When zinc-blende scandium(III) nitride is calculated with PBEsol, the G_Hill is 44.08 GPa, the isotropic Young's modulus in the Voigt–Reuss–Hill (VRH) scheme is 120.4 GPa, the elastic stiffness constant C11 is 178.6 GPa, the elastic stiffness constant C12 is 134.8 GPa and the elastic stiffness constant C44 is 70.19 GPa.
When PbSn₃Te₄ (No. 221) is calculated with PBE, the heat of formation is -0.32 eV per atom.